First-principles data

Compound & Space group & Case & Functional & Result \\
\hline
Hf1 S6 Se2 Sn3 & - & ultrathin sheet & PBE & ionization energy 6.37 eV \\
tetragonal Ni1 Pt1 Si2 & P4mm & - & revPBE & density of states within about 0.2 eV of the Fermi level 0.255 states/eV per atom \\
rhombohedral C1 O1 Ti2 & R$\bar{3}$m & - & PBE & density of states within about 0.4 eV of the Fermi level 0.393 states/eV per atom \\
Ag4Mg2Ge2Te5S3 & P1 & - & PET-MAD-S 1.6+D3(BJ) (machine-learned potential) & bulk modulus 37 GPa \\
CuInSSe & P3m1 & - & PBEsol & energy of formation -0.39 eV/atom \\
tetragonal Ag1 Al2 F8 Tl1 & I4/mmm & - & r2SCAN & hole mass (harmonic mean over directions) 1.241 m_e; highest zone-centre vibration of the computed cell 700.6 cm⁻¹ \\
InAl3C3 & P-6m2 & N substituting for C (4-fold site), 1 in 12 & SCAN & density of states within about 0.4 eV of the Fermi level 0.183 states/eV per atom \\
(0 0 1) monoclinic Ag1 K1 O3 Si1 surface & C2/c & 5.0 Å film & PBEsol & mean distance to the nearest neighbour 1.852 Å; distance between the film's outermost nuclei 3.659 Å; shortest distance between two atoms 1.597 Å \\
(1 1 0) tetragonal Cd1 Mn2 Si1 surface & P4/mmm & 3.9 Å film & LDA & net moment 1.65 μB/atom \\
Mo3Al3SiGe2 & C2 & - & PET-OMat-S (machine-learned potential) & transverse speed of sound in a polycrystal 3.832 km/s; elastic Debye temperature 514.1 K \\
tetragonal tin monophosphide & - & - & PBEsol+D3 & density of states within about 0.2 eV of the Fermi level 0.247 states/eV per atom; mean Fermi velocity 13.70 10⁵ m/s \\
triclinic Pd3 Pt5 Se8 & P1 & - & PBEsol & volume 19.5 Å³/atom \\
trigonal Ge1 S1 Se1 & P3m1 & ultrathin sheet, 1 layer & MACE-MPA-0+D3(BJ) (machine-learned potential) & cleavage energy 0.47 J/m2 \\
AlB2-type zirconium diboride & P6/mmm & - & SCAN & density of states within about 0.4 eV of the Fermi level 0.092 states/eV per atom \\
(1 0 0) orthorhombic ordered InP$_{0.8}$As$_{0.2}$ surface & Imm2 & 4.2 Å film & PBEsol & electron affinity 3.45 eV \\
(0 1 0) orthorhombic Ir1 O4 Pt1 surface & Cmmm & 9.7 Å film & PBE & work function 6.26 eV \\